Computed values

Vanadium on the In site in bixbyite indium oxide (charge +1, spin 1/2, on the In site with 6 O at a mean 2.19 Å, about C2 symmetry, nucleus: In with 6 O at 2.15 to 2.35 Å, 3.37 Å from the atom with the most spin, mean of 2 alike) was studied in HSE06, where its CQ(¹¹⁵In) equals 213 MHz, its asymmetry parameter of the electric-field-gradient (EFG) tensor equals 0.37, its net spin within the atom's Voronoi cell equals 0.002 electrons and its site-projected net spin of s character (PAW sphere) equals 0.001 electrons.